## InB3N4 (Cm, no. 8)
r2SCAN+rVV10 results
directional harmonic mean hole mass ⟨1/mh*⟩⁻¹: 0.584 m0
isotropic shear modulus μ (Hill approximation): 58.27 GPa
isotropic Young's modulus in the Voigt–Reuss–Hill (VRH) scheme: 155.2 GPa
Poisson's ratio from the Hill-averaged bulk and shear moduli: 0.332
polycrystalline longitudinal sound velocity: 7.450 km s⁻¹

## C12H14N4O6Zn (P-1, no. 2), pressurized to 0.5 GPa
SG4 results
remark: doubtful
directional harmonic mean hole mass ⟨1/mh*⟩⁻¹: 2.742 m0

## Au3NO3Se (R3c, no. 161)
DFT (PBEsol) results
directional harmonic mean hole mass ⟨1/mh*⟩⁻¹: 1.001 m0
isotropic shear modulus μ (Hill approximation): 11.33 GPa
isotropic Young's modulus in the Voigt–Reuss–Hill (VRH) scheme: 31.87 GPa
elastic stiffness c11: 83.70 GPa
elastic stiffness c12: 48.99 GPa

## C4H20B4Cl2N2O6 (P-1, no. 2), uniaxial strain ε = +1.6% along [010]
r2SCAN+D3(BJ) results
remark: doubtful
directional harmonic mean hole mass ⟨1/mh*⟩⁻¹: 6.797 m0

## SiH8 (I-4m2, no. 119), pressurized to 2 GPa
DFT (LDA) results
directional harmonic mean hole mass ⟨1/mh*⟩⁻¹: 1.038 m0

## chromous oxide (P4_2/mmc, no. 131), -2.4% biaxial strain in (001), no Poisson relaxation
DFT (PBEsol) results
remark: doubtful: the gap is so narrow that the bands may be inverted
directional harmonic mean hole mass ⟨1/mh*⟩⁻¹: 5.797 m0

## HgZnMg2SSe3 (Pm, no. 6)
optB88-vdW results
directional harmonic mean hole mass ⟨1/mh*⟩⁻¹: 0.298 m0

## C3H6N8 (P-1, no. 2), biaxially strained by +2% in the (001) plane
HISS results
remark: doubtful
directional harmonic mean hole mass ⟨1/mh*⟩⁻¹: 3.078 m0